formula	symmetry	case	method	remark	DOS near EF (about ±0.4 eV) [states/eV per atom]
YCu2Bi2Te2O4	I4/mmm	neutral Bi vacancy, 33-atom cell	SOGGA	-	0.391
Mg5ZnGa2	P63/mmc	In substituting for Zn, 1 in 6	HISS	doubtful	0.220
La2Pd6BSn	C2/m	-	HSE06	-	0.411
Cu2C3S3	P-1	Ag_Cu center (site 3 of 3), 1 in 8	r2SCAN	doubtful: the average over energy may be far from the value at the Fermi level itself, and can even change the other way	0.192
Al10CuMo	P-1	B_i^{×} center, 36-atom cell	LDA	-	0.445
Pt2Ge	I4/mmm	Sb_Ge center, 1 in 8	LDA	-	0.283
Ti5Zr2N7	I4/mmm	W_Ti center (site 3 of 3), 20% W	PBEsol	-	0.439
RhMg2Ca	Pnma	In_Mg center, 1 in 16	HSE06	-	0.406